DFT results

formula, system, theory, remark, impurity segregation energy with respect to a substitutional lattice site in bulk HfO2 (negative if bound) [eV]
lanthanum replacing Hf at the (101) twin boundary in monoclinic HfO2, "substituting on the most compressed Hf site, charge -1, one solute atom per 0.82 nm²", DFT (r2SCAN), not checked against measurements; no finite-size charge correction, -0.25